First-principles data

polar orthorhombic (Pca21) HfO2 with 25% Zr on the cation sites, the dopants filling adjacent cation planes in turn, normal to the a axis, stress-free, Hf24Zr8O64 cell, uniform polarization reversal with the polar and spacer layers swapping roles by DFT-r2SCAN (remark: the same calculation in r2SCAN+rVV10 missed its lab check; another path to the same state is lower; real films switch at far lower fields) → intrinsic coercive field from the path's steepest slope (forward) 15.3 MV/cm, intrinsic coercive field from the path's steepest slope (backward) 15.2 MV/cm
Pca2₁ HfO2 with 6.25% In on cation sites, compensated by vacancies on 1.56% of O sites, stress-free, one quasi-random Hf30In2O63 cell, uniform polarization reversal through the tetragonal structure by r²SCAN+rVV10 (remark: this method missed its lab check; real films switch at far lower fields) → intrinsic coercive field from the path's steepest slope (forward) 16.3 MV/cm, intrinsic coercive field from the path's steepest slope (backward) 16.6 MV/cm
Sr-substituted wurtzite ZnO (16.7% cation-site substitution), stress-free, one quasi-random Zn40Sr8O48 cell, uniform polarization reversal through the layered hexagonal structure by DFT (LDA) (remark: the same calculation in r2SCAN+rVV10 missed its lab check; real films switch at far lower fields) → intrinsic coercive field from the path's steepest slope (forward) 19.5 MV/cm, intrinsic coercive field from the path's steepest slope (backward) 18.3 MV/cm
HfO2 in the polar orthorhombic Pca2_1 structure with Al replacing 6.25% and Ti replacing 3.12% of the cations, charge-balanced by vacancies on 1.56% of the O sites, stress-free, one quasi-random Hf29Al2TiO63 cell, uniform polarization reversal through the tetragonal structure by DFT-PBEsol (remark: the same calculation in r2SCAN+rVV10 missed its lab check; the tetragonal structure is distorted; real films switch at far lower fields) → intrinsic coercive field from the path's steepest slope (forward) 14.0 MV/cm, intrinsic coercive field from the path's steepest slope (backward) 11.4 MV/cm
Pca2₁ Hf0.5Zr0.5O2 with 3.12% Co on cation sites, compensated by vacancies on 1.56% of O sites, stress-free, one quasi-random Zr16Hf15CoO63 cell, uniform polarization reversal through the tetragonal structure by DFT (LDA) (remark: the same calculation in r2SCAN+rVV10 missed its lab check; real films switch at far lower fields) → intrinsic coercive field from the path's steepest slope (forward) 11.0 MV/cm, intrinsic coercive field from the path's steepest slope (backward) 9.9 MV/cm
Hf0.5Zr0.5O2 in the polar orthorhombic Pca2_1 structure with Gd replacing 6.25% and Si replacing 3.12% of the cations, charge-balanced by vacancies on 1.56% of the O sites, stress-free, one quasi-random Zr15Hf14Gd2SiO63 cell, uniform polarization reversal with the polar and spacer layers swapping roles by DFT-PBEsol (remark: the same calculation in r2SCAN+rVV10 missed its lab check; includes an atom's hop to another site; real films switch at far lower fields) → intrinsic coercive field from the path's steepest slope (forward) 6.7 MV/cm, intrinsic coercive field from the path's steepest slope (backward) 4.8 MV/cm
ZrO2 in the polar orthorhombic Pca2_1 structure with Gd replacing 6.25% and Si replacing 3.12% of the cations, charge-balanced by vacancies on 1.56% of the O sites, stress-free, one quasi-random Zr29Gd2SiO63 cell, uniform polarization reversal with oxygen crossing the cation planes, through Pbcm by DFT-r2SCAN (remark: the same calculation in r2SCAN+rVV10 missed its lab check; real films switch at far lower fields) → intrinsic coercive field from the path's steepest slope (forward) 16.5 MV/cm, intrinsic coercive field from the path's steepest slope (backward) 18.8 MV/cm
Pca2₁ HfO2 with 6.25% Sr on cation sites, compensated by vacancies on 3.12% of O sites, stress-free, one quasi-random Hf30Sr2O62 cell, uniform polarization reversal through the tetragonal structure by DFT-PBEsol (remark: the same calculation in r2SCAN+rVV10 missed its lab check; the tetragonal structure is distorted; real films switch at far lower fields) → intrinsic coercive field from the path's steepest slope (forward) 10.5 MV/cm, intrinsic coercive field from the path's steepest slope (backward) 9.2 MV/cm
Hf0.5Zr0.5O2:Ti (Pca2₁, Ti on 12.5% of cation sites), stress-free, one quasi-random Hf14Zr14Ti4O64 cell, uniform polarization reversal with the polar and spacer layers swapping roles by DFT-r2SCAN (remark: the same calculation in r2SCAN+rVV10 missed its lab check; another path to the same state is lower; real films switch at far lower fields) → intrinsic coercive field from the path's steepest slope (forward) 7.0 MV/cm, intrinsic coercive field from the path's steepest slope (backward) 11.0 MV/cm
wurtzite GaN with Zn on 4.17% of the cation sites and Nb on 2.08% of the cation sites, stress-free, one quasi-random Ga45Zn2NbN48 cell, uniform polarization reversal through the layered hexagonal structure by DFT-r2SCAN (remark: the same calculation in r2SCAN+rVV10 missed its lab check; real films switch at far lower fields) → intrinsic coercive field from the path's steepest slope (forward) 35.2 MV/cm, intrinsic coercive field from the path's steepest slope (backward) 35.2 MV/cm
ZrO2 in the polar orthorhombic Pca2_1 structure with Al replacing 6.25% and Ga replacing 6.25% of the cations, charge-balanced by vacancies on 3.12% of the O sites, stress-free, one quasi-random Zr28Al2Ga2O62 cell, uniform polarization reversal with oxygen crossing the cation planes, through Pbcm by DFT-PBEsol (remark: the same calculation in r2SCAN+rVV10 missed its lab check; the polar phase is strongly distorted; includes an atom's hop to another site; real films switch at far lower fields) → intrinsic coercive field from the path's steepest slope (forward) 19.4 MV/cm, intrinsic coercive field from the path's steepest slope (backward) 12.3 MV/cm
Pca2₁ Hf0.5Zr0.5O2 with In on 6.25% and Ta on 6.25% of the cation sites, stress-free, one quasi-random Hf14Zr14In2Ta2O64 cell, uniform polarization reversal with oxygen crossing the cation planes, through Pbcm by DFT (LDA) (remark: the same calculation in r2SCAN+rVV10 missed its lab check; real films switch at far lower fields) → intrinsic coercive field from the path's steepest slope (forward) 16.4 MV/cm, intrinsic coercive field from the path's steepest slope (backward) 16.3 MV/cm
Pca2₁ HfO2 with 3.12% Sr on cation sites, compensated by vacancies on 1.56% of O sites, stress-free, one quasi-random Hf31SrO63 cell, uniform polarization reversal through the tetragonal structure by DFT-PBEsol (remark: the same calculation in r2SCAN+rVV10 missed its lab check; real films switch at far lower fields) → intrinsic coercive field from the path's steepest slope (forward) 15.0 MV/cm, intrinsic coercive field from the path's steepest slope (backward) 11.4 MV/cm
Y-substituted wurtzite Al0.75Sc0.25N (16.7% cation-site substitution), (0001) film at +3% biaxial strain, one quasi-random Al28Sc12Y8N48 cell, uniform polarization reversal through the layered hexagonal structure by DFT (LDA) (remark: the same calculation in r2SCAN+rVV10 missed its lab check; real films switch at far lower fields) → intrinsic coercive field from the path's steepest slope (forward) 8.3 MV/cm, intrinsic coercive field from the path's steepest slope (backward) 8.2 MV/cm
Hf0.5Zr0.5O2:Ce (Pca2₁, Ce on 6.25% of cation sites), (001) film at -3% biaxial strain, one quasi-random Hf15Zr15Ce2O64 cell, uniform polarization reversal with oxygen crossing the cation planes, through Pbcm by r²SCAN+rVV10 (remark: this method missed its lab check; real films switch at far lower fields) → intrinsic coercive field from the path's steepest slope (forward) 24.1 MV/cm, intrinsic coercive field from the path's steepest slope (backward) 18.3 MV/cm
wurtzite Al0.67Sc0.33N with Lu on 12.5% of the cation sites, stress-free, one quasi-random Al26Sc16Lu6N48 cell, uniform polarization reversal through the layered hexagonal structure by DFT-r2SCAN (remark: the same calculation in r2SCAN+rVV10 missed its lab check; real films switch at far lower fields) → intrinsic coercive field from the path's steepest slope (forward) 11.2 MV/cm, intrinsic coercive field from the path's steepest slope (backward) 10.9 MV/cm